Simulation summary

HSE06 on r2SCAN geometries run on a-InGaO (In:Ga = 1:2), In atom (bonded to 6 O at 2.05 to 2.26 Å), defect-free, melt-quenched sample 3 (remark: such values missed their lab check, which had only other elements; a learned potential made the glass) finished: quadrupole coupling C_Q of ¹¹⁵In = -200 MHz
HSE06 on r2SCAN geometries run on amorphous multicomponent oxide with In, Ga and Zn cations in a mole ratio of 10:1:1, In atom (bonded to 5 O at 2.06 to 2.26 Å), defect-free, melt-quenched sample 7 (remark: such values missed their lab check, which had only other elements; a learned potential made the glass; the sign means little, as η is near 1) finished: quadrupole coupling C_Q of ¹¹⁵In = 216 MHz
LAK on r2SCAN geometries run on amorphous multicomponent oxide with In, Ga and Zn cations in a mole ratio of 3:1:1, In atom (neighbours O at 2.12, 2.17, 2.17, 2.21 and 2.36 Å; H at 1.92 Å; nearest metal In at 3.14 Å; 1.92 Å from the defect) at an O vacancy holding one H (charge +1; as H on metal; the missing O was bonded to 3 In and 1 Zn; nearest metals In at 2.1 Å, In at 2.2 Å, Zn at 2.6 Å, In at 2.7 Å and Zn at 2.9 Å) (remark: such values missed their lab check, which had only other elements; a learned potential made the glass) finished: quadrupole coupling C_Q of ¹¹⁵In = -76 MHz, field-gradient asymmetry η = 0.54
r²SCAN run on a-InGaO (In:Ga = 3:1), In atom (bonded to 7 O; to 6 O without the defect; 3.79 Å from the defect) at an O vacancy holding one H (charge -1; as H on metal; the missing O was bonded to 2 In and 2 Ga; nearest metals Ga at 1.8 Å, In at 2.3 Å, In at 2.6 Å, Ga at 3.4 Å and Ga at 3.5 Å) (remark: such values missed their lab check, which had only other elements; a learned potential made the glass; the structure isn't a minimum in HSE06; it may ionize in a larger cell; metals trap two of the electrons, and in HSE06 such forms are almost never as stable as charge +1; includes a lasting rearrangement of the glass) finished: quadrupole coupling C_Q of ¹¹⁵In = -301 MHz, field-gradient asymmetry η = 0.31
LAK on r2SCAN geometries run on amorphous In-Ga-Zn oxide (In:Ga:Zn = 2:1:3), In atom (bonded to 4 O; 3.51 Å from the defect) at interstitial H (charge -1; as a hydroxyl; nearest metals Zn at 2.4 Å, Ga at 2.5 Å, Ga at 2.5 Å, Ga at 2.6 Å and Zn at 3.3 Å) (remark: such values missed their lab check, which had only other elements; a learned potential made the glass; metals trap two of the electrons, and in HSE06 such forms are almost never as stable as charge +1; includes a lasting rearrangement of the glass; the sign means little, as η is near 1) finished: quadrupole coupling C_Q of ¹¹⁵In = 305 MHz
HSE06 on r2SCAN geometries run on amorphous multicomponent oxide with In, Ga and Zn cations in a mole ratio of 2:1:2, In atom (bonded to 5 O; to 6 O without the defect; 2.61 Å from the defect) at an O vacancy (charge +2; the missing O was bonded to 3 In and 1 Zn; nearest metals Zn at 2.0 Å, In at 2.2 Å, In at 2.6 Å, Zn at 2.8 Å and In at 3.2 Å) (remark: such values missed their lab check, which had only other elements; a learned potential made the glass) finished: quadrupole coupling C_Q of ¹¹⁵In = -265 MHz
HSE06 on r2SCAN geometries run on amorphous multicomponent oxide with In, Ga and Zn cations in a mole ratio of 1:2:1, In atom (bonded to 4 O; 3.60 Å from the defect) at interstitial H (charge -1; as H on metal; nearest metals Ga at 1.6 Å, Ga at 1.8 Å, Ga at 2.8 Å, In at 3.0 Å and Ga at 3.2 Å) (remark: such values missed their lab check, which had only other elements; a learned potential made the glass; usually not the lowest form at this charge) finished: quadrupole coupling C_Q of ¹¹⁵In = -227 MHz
r²SCAN run on glassy In2O3, In atom (bonded to 4 O; 2.02 Å from the defect) at an O vacancy (charge 0; the missing O was bonded to 3 In; nearest metals In at 1.9 Å, In at 2.0 Å, In at 2.3 Å, In at 2.5 Å and In at 3.4 Å) (remark: such values missed their lab check, which had only other elements; a learned potential made the glass; it may ionize in a larger cell; includes a lasting rearrangement of the glass) finished: quadrupole coupling C_Q of ¹¹⁵In = -178 MHz, field-gradient asymmetry η = 0.48
LAK on r2SCAN geometries run on amorphous multicomponent oxide with In, Ga and Zn cations in a mole ratio of 3:2:1, In atom (bonded to 5 O; 3.71 Å from the defect) at an O vacancy (charge +2; the missing O was bonded to 1 In, 1 Ga and 1 Zn; nearest metals Ga at 2.2 Å, In at 2.5 Å, Zn at 2.6 Å, In at 3.1 Å and Ga at 3.5 Å) (remark: such values missed their lab check, which had only other elements; a learned potential made the glass) finished: quadrupole coupling C_Q of ¹¹⁵In = -230 MHz
r²SCAN run on a-InZnO (In:Zn = 1:5), In atom (bonded to 5 O at 2.06 to 2.37 Å), defect-free, melt-quenched sample 4 (remark: such values missed their lab check, which had only other elements; a learned potential made the glass) finished: quadrupole coupling C_Q of ¹¹⁵In = -257 MHz, field-gradient asymmetry η = 0.17
LAK on r2SCAN geometries run on amorphous In-Zn oxide (In:Zn = 2:1), In atom (bonded to 5 O; 2.74 Å from the defect) at interstitial H (charge -1; as a hydroxyl; nearest metals Zn at 2.3 Å, In at 2.5 Å, In at 2.7 Å, In at 2.8 Å and In at 2.9 Å) (remark: such values missed their lab check, which had only other elements; a learned potential made the glass; it may ionize in a larger cell; metals trap two of the electrons, and in HSE06 such forms are almost never as stable as charge +1) finished: quadrupole coupling C_Q of ¹¹⁵In = -199 MHz
r²SCAN run on amorphous multicomponent oxide with In, Ga and Zn cations in a mole ratio of 5:1:3, In atom (bonded to 5 O at 2.07 to 2.17 Å), defect-free, melt-quenched sample 6 (remark: such values missed their lab check, which had only other elements; a learned potential made the glass) finished: quadrupole coupling C_Q of ¹¹⁵In = -211 MHz, field-gradient asymmetry η = 0.70
LAK on r2SCAN geometries run on amorphous In-Ga-Zn oxide (In:Ga:Zn = 5:1:6), In atom (neighbours O at 2.11, 2.16, 2.18, 2.18 and 2.37 Å; H at 1.83 Å; nearest metal Zn at 3.09 Å; 1.83 Å from the defect) at interstitial H (charge -1; as H on metal; nearest metals In at 1.8 Å, Ga at 2.2 Å, Zn at 2.6 Å, Zn at 2.7 Å and Ga at 2.9 Å) (remark: such values missed their lab check, which had only other elements; a learned potential made the glass; usually not the lowest form at this charge; the sign means little, as η is near 1) finished: quadrupole coupling C_Q of ¹¹⁵In = -221 MHz, field-gradient asymmetry η = 0.89
LAK on r2SCAN geometries run on a-InZnO (In:Zn = 1:1), In atom (bonded to 5 O; 3.43 Å from the defect) at an O vacancy with one H 2.3 Å away (charge -1; as H on metal; the missing O was bonded to 1 In and 3 Zn; the metals nearest to the vacant site are In at 1.5 Å, Zn at 1.7 Å, Zn at 1.9 Å, Zn at 2.4 Å and Zn at 3.4 Å) (remark: such values missed their lab check, which had only other elements; a learned potential made the glass; it may ionize in a larger cell; metals trap two of the electrons, and in HSE06 such forms are almost never as stable as charge +1) finished: quadrupole coupling C_Q of ¹¹⁵In = 363 MHz
HSE06 on r2SCAN geometries run on amorphous multicomponent oxide with In, Ga and Zn cations in a mole ratio of 2:3:1, In atom (bonded to 6 O; 3.91 Å from the defect) at interstitial H (charge -1; as a hydroxyl; nearest metals Zn at 2.2 Å, In at 2.4 Å, In at 2.6 Å, In at 2.8 Å and Ga at 3.3 Å) (remark: such values missed their lab check, which had only other elements; a learned potential made the glass; metals trap two of the electrons, and in HSE06 such forms are almost never as stable as charge +1) finished: quadrupole coupling C_Q of ¹¹⁵In = -163 MHz
LAK on r2SCAN geometries run on amorphous In-Ga-Zn oxide (In:Ga:Zn = 1:3:6), In atom (bonded to 5 O; 3.78 Å from the defect) at interstitial H (charge -1; as H on metal; nearest metals Ga at 1.6 Å, Ga at 2.0 Å, Ga at 2.9 Å, In at 3.0 Å and Zn at 3.3 Å) (remark: such values missed their lab check, which had only other elements; a learned potential made the glass; usually not the lowest form at this charge) finished: quadrupole coupling C_Q of ¹¹⁵In = -148 MHz
LAK on r2SCAN geometries run on amorphous multicomponent oxide with In, Ga and Zn cations in a mole ratio of 1:1:4, In atom (bonded to 6 O; 3.64 Å from the defect) at an O vacancy (charge +2; the missing O was bonded to 1 Ga and 3 Zn; nearest metals Ga at 1.8 Å, Zn at 2.0 Å, Zn at 2.3 Å, Zn at 2.5 Å and Ga at 2.9 Å) (remark: such values missed their lab check, which had only other elements; a learned potential made the glass) finished: quadrupole coupling C_Q of ¹¹⁵In = -228 MHz
r²SCAN run on amorphous InGaZnO4, In atom (with a share of the trapped electrons; neighbours O at 2.07, 2.22 and 2.28 Å; nearest metal Zn at 3.05 Å; 2.08 Å from the defect) at an O vacancy holding one H (charge -1; as H on metal; the missing O was bonded to 3 In and 1 Zn; nearest metals In at 2.1 Å, In at 2.1 Å, In at 2.4 Å, Zn at 2.4 Å and Zn at 3.0 Å) (remark: such values missed their lab check, which had only other elements; a learned potential made the glass; it may ionize in a larger cell; metals trap two of the electrons, and in HSE06 such forms are almost never as stable as charge +1) finished: quadrupole coupling C_Q of ¹¹⁵In = -351 MHz, field-gradient asymmetry η = 0.36
HSE06 on r2SCAN geometries run on a-InGaO (In:Ga = 1:1), In atom (bonded to 5 O; 3.96 Å from the defect) at an O vacancy (charge 0; the missing O was bonded to 3 Ga; nearest metals Ga at 1.5 Å, Ga at 1.6 Å, Ga at 2.4 Å, In at 3.4 Å and Ga at 3.4 Å) (remark: such values missed their lab check, which had only other elements; a learned potential made the glass; the sign means little, as η is near 1) finished: quadrupole coupling C_Q of ¹¹⁵In = 203 MHz
LAK on r2SCAN geometries run on amorphous In-Ga-Zn oxide (In:Ga:Zn = 4:2:3), In atom (bonded to 5 O; 3.05 Å from the defect) at an O vacancy with one H 2.2 Å away (charge -1; as H on metal; the missing O was bonded to 1 In, 1 Ga and 2 Zn; the metals nearest to the vacant site are Zn at 1.4 Å, Ga at 1.5 Å, Zn at 2.0 Å, In at 2.4 Å and Zn at 3.4 Å) (remark: such values missed their lab check, which had only other elements; a learned potential made the glass; it may ionize in a larger cell; metals trap two of the electrons, and in HSE06 such forms are almost never as stable as charge +1) finished: quadrupole coupling C_Q of ¹¹⁵In = -190 MHz
HSE06 on r2SCAN geometries run on amorphous In-Zn oxide (In:Zn = 5:1), In atom (neighbours O at 2.10, 2.15, 2.21 and 2.25 Å; H at 1.83 Å; nearest metal In at 3.53 Å; 1.83 Å from the defect) at an O vacancy holding two H (charge 0; as two H on metals; the missing O was bonded to 3 In; nearest metals In at 2.0 Å, In at 2.1 Å, In at 2.2 Å, In at 3.3 Å and Zn at 3.3 Å) (remark: such values missed their lab check, which had only other elements; a learned potential made the glass; the sign means little, as η is near 1) finished: quadrupole coupling C_Q of ¹¹⁵In = 264 MHz, field-gradient asymmetry η = 0.90
r²SCAN run on amorphous multicomponent oxide with In, Ga and Zn cations in a mole ratio of 2:1:1, In atom (bonded to 4 O; to 5 O without the defect; 2.68 Å from the defect) at an O vacancy (charge +2; the missing O was bonded to 2 In, 1 Ga and 1 Zn; nearest metals In at 2.1 Å, Ga at 2.4 Å, In at 2.7 Å, Zn at 2.7 Å and In at 3.5 Å) (remark: such values missed their lab check, which had only other elements; a learned potential made the glass) finished: quadrupole coupling C_Q of ¹¹⁵In = 285 MHz, field-gradient asymmetry η = 0.48
r²SCAN run on a-InZnO (In:Zn = 1:2), In atom (bonded to 6 O at 2.14 to 2.30 Å), defect-free, melt-quenched sample 3 (remark: such values missed their lab check, which had only other elements; a learned potential made the glass) finished: quadrupole coupling C_Q of ¹¹⁵In = 214 MHz, field-gradient asymmetry η = 0.42
LAK on r2SCAN geometries run on amorphous multicomponent oxide with In, Ga and Zn cations in a mole ratio of 4:1:1, In atom (bonded to 5 O; 3.33 Å from the defect) at an O vacancy (charge 0; the missing O was bonded to 2 In and 1 Ga; nearest metals Ga at 1.6 Å, In at 1.8 Å, In at 2.5 Å, In at 3.3 Å and In at 3.5 Å) (remark: such values missed their lab check, which had only other elements; a learned potential made the glass) finished: quadrupole coupling C_Q of ¹¹⁵In = -239 MHz
HSE06 on r2SCAN geometries run on a-InZnO (In:Zn = 1:3), In atom (bonded to 6 O; to 5 O without the defect; 2.75 Å from the defect) at interstitial H (charge -1; as a hydroxyl; nearest metals Zn at 2.4 Å, Zn at 2.7 Å, Zn at 2.7 Å, In at 2.8 Å and In at 2.9 Å) (remark: such values missed their lab check, which had only other elements; a learned potential made the glass; it may ionize in a larger cell; metals trap two of the electrons, and in HSE06 such forms are almost never as stable as charge +1; includes a lasting rearrangement of the glass) finished: quadrupole coupling C_Q of ¹¹⁵In = 98 MHz
HSE06 on r2SCAN geometries run on amorphous multicomponent oxide with In, Ga and Zn cations in a mole ratio of 3:1:2, In atom (bonded to 5 O and 1 H; to 5 O without the defect; 2.10 Å from the defect) at an O vacancy holding two H (charge 0; as two H on metals; the missing O was bonded to 4 In; nearest metals In at 2.1 Å, In at 2.2 Å, In at 2.5 Å, In at 2.5 Å and Ga at 3.6 Å) (remark: such values missed their lab check, which had only other elements; a learned potential made the glass) finished: quadrupole coupling C_Q of ¹¹⁵In = 220 MHz
r²SCAN run on amorphous In-Ga-Zn oxide (In:Ga:Zn = 1:4:1), In atom (bonded to 6 O; 2.71 Å from the defect) at interstitial H (charge -1; as a hydroxyl; nearest metals Ga at 2.5 Å, Zn at 2.7 Å, In at 2.7 Å, Ga at 3.0 Å and In at 3.0 Å) (remark: such values missed their lab check, which had only other elements; a learned potential made the glass; it may ionize in a larger cell; metals trap two of the electrons, and in HSE06 such forms are almost never as stable as charge +1; includes a lasting rearrangement of the glass) finished: quadrupole coupling C_Q of ¹¹⁵In = 133 MHz, field-gradient asymmetry η = 0.82